## Zr<sub>2</sub>O [P-31m, No. 162], neutral O monovacancy (site 2 of 2), 27-atom cell
r2SCAN meta-GGA results
remark: doubtful: the average over energy may be far from the value at the Fermi level itself, and can even change the other way
electronic DOS in a window of about ±0.4 eV centered on the Fermi energy: 0.470 states/eV per atom

## Ag<sub>3</sub>BiSe<sub>4</sub> [Pmn2<sub>1</sub>, No. 31], Cl dopant on a Se site (site 1 of 3), 1 in 16
r2SCAN meta-GGA results
electronic DOS in a window of about ±0.4 eV centered on the Fermi energy: 0.496 states/eV per atom

## Fe<sub>6</sub>CoGe [R-3m, No. 166]
r2SCAN meta-GGA results
electronic DOS in a window of about ±0.4 eV centered on the Fermi energy: 0.494 states/eV per atom
spin polarization around the Fermi energy: -31.80 %
maximum spin magnetic moment on a single atom: 2.948 Bohr magnetons

## Mg<sub>6</sub>YAg<sub>4</sub> [P-6m2, No. 187]
r2SCAN meta-GGA results
electronic DOS in a window of about ±0.4 eV centered on the Fermi energy: 0.405 states/eV per atom